DFT results

Q: What does r2SCAN+U, at the ground state's structure give for cubic CaF2 [Fm-3m]?
A: The estimated depth of the Eu²⁺ 5d level below the conduction band minimum is 0.56 eV.